* Nb2Se3 in P21/m, no. 11: PBEsol+D3(BJ)-ATM DOS within ~0.2 eV of EF 0.405 states/eV per atom
* C10H8I2N2Pt in C2/c, no. 15: HISS+SOC calculated minimum direct band gap 2.656 eV